{"formula": "monoclinic YTl2BiSe2S2", "sg": "P2/m", "xc": "LAK", "E_form [eV atom⁻¹]": -1.10}
{"formula": "tetragonal ScRuZn2", "sg": "I4/mmm", "xc": "GGA-PBEsol", "elastic constant C13 [GPa]": 112.9, "elastic constant C33 [GPa]": 184.9, "elastic constant C44 [GPa]": 96.79, "Drude ħω_p (rms average over x, y and z) [eV]": 5.031, "ab-plane unscreened plasma frequency [eV]": 5.323, "intraband plasma frequency ωp (E ∥ c) [eV]": 4.389}
{"formula": "rhombohedral KBiSe2", "sg": "R3m", "case": "P = 1.5 GPa", "xc": "r2SCAN meta-GGA", "volumetric change [%]": -3.785}
{"formula": "TaCr2", "sg": "Fd-3m", "case": "+2% uniaxial strain along [111]", "xc": "HSE06 hybrid DFT", "theoretical band-gap energy [eV]": 0.00}